Simulation summary

| Formula | Symmetry | Functional | Remark | Result |
|---|---|---|---|---|
| V4Fe5CoAl2 | I4/mmm | AM05 | doubtful: it includes the strain energy of another functional's geometry | V2Fe3Al–V2Co3Al mixing energy (P4/mmm endmembers as reference) 1.846 meV/atom |
| V4Fe3Co3Al2 | I4/mmm | DFT (PBEsol) | - | V2Fe3Al–V2Co3Al mixing energy (P4/mmm endmembers as reference) 4.160 meV/atom; ν (Hill average) 0.314; polycrystalline longitudinal sound velocity 6.847 km s⁻¹; transverse acoustic velocity vT in polycrystalline form 3.565 km s⁻¹; Debye temperature (elastic) 527.1 K |